Calculated properties

When In2Sb4S8ClF (space group Cm) is calculated with r²SCAN+D3(BJ), the mean separation ⟨d⟩ between fluorine and its 2 closest neighbors is 2.271 angstrom and the mean separation ⟨d⟩ between chlorine and its 2 closest neighbors is 2.687 angstrom.